First-principles data

a tetragonal ZnBeSi2N4(101) slab (I-4, #82) was studied in r2SCAN meta-GGA (remark: may be polar), where its surface energy equals 3.00 J/m2.
a kagome Fe3Sn2(02-21) slab was studied in r2SCAN meta-GGA (remark: perhaps lowered by a distortion), where its surface energy equals 1.15 J/m2.
an orthorhombic ordered Cd0.5Zn0.5Sb2(110) slab (F222, #22) was studied in r2SCAN+rVV10, where its surface energy equals 0.53 J/m2.
The (010) surface of Au2InSb (Pm) was studied in r2SCAN meta-GGA (remark: perhaps lowered by a distortion), where its surface energy equals 0.55 J/m2.